Simulation summary

HSE06 predicts that strontium tin germanide (Sr2SnGe2) (space group P4/mbm, #127) has a N(E) within ~0.4 eV of E_F of 0.366 states/eV per atom.
PBEsol gives a neutral Mo vacancy in B2 WMo (space group Pm-3m) (32-atom cell) a N(E) within ~0.4 eV of E_F of 0.518 states/eV per atom.
HSE06 gives a neutral Cu-on-Y antisite defect in yttrium copper silicide (YCuSi) (space group P-6m2, #187) (36-atom cell) a N(E) within ~0.4 eV of E_F of 0.435 states/eV per atom.
r2SCAN gives Sr replacing Ca in calcium palladium antimonide (CaPd2Sb) (space group Pnma, #62) (1 in 8) a N(E) within ~0.4 eV of E_F of 0.303 states/eV per atom.
optB86b-vdW gives intermetallic MoPd5Cu2 (space group Fmmm, #69) a N(E) within ~0.4 eV of E_F of 0.782 states/eV per atom.
PBEsol gives yttrium zinc germanide (Y2Zn3Ge) (space group Fmmm, #69) a N(E) within ~0.4 eV of E_F of 0.517 states/eV per atom.
HSE06 predicts that N replacing O (site 1 of 3) in calcium ruthenium bismuth oxide (CaRuBi2O8) (space group P2/m, #10) (1 in 16) has a N(E) within ~0.4 eV of E_F of 0.202 states/eV per atom.
r2SCAN predicts that lutetium iridium telluride (Lu6IrTe2) (space group P-62m, #189) has a N(E) within ~0.4 eV of E_F of 0.792 states/eV per atom and a maximum zone-centre phonon frequency ω_max of the modelled cell of 138.2 cm⁻¹.
r²SCAN+SOC predicts that Ta replacing Ti in intermetallic TiIrZn2 (space group F-43m, #216) (1 in 8) has a N(E) within ~0.4 eV of E_F of 0.598 states/eV per atom.
r²SCAN+rVV10 predicts that Mo2WPt6Cu2Ni (space group Amm2, #38) has a N(E) within ~0.4 eV of E_F of 0.766 states/eV per atom and a ΔH_mix relative to Mo2WPt6Cu3 (Cmmm) and Mo2WPt6Ni3 (Cmmm) of 6.451 meV atom⁻¹.
r2SCAN predicts that NiAs-type SnCu (space group P63/mmc) has a N(E) within ~0.4 eV of E_F of 0.308 states/eV per atom.
LDA gives a neutral Te-on-Ni antisite (8-fold site) in VNi2Te3 (space group P21/m) (24-atom cell) a N(E) within ~0.4 eV of E_F of 0.684 states/eV per atom.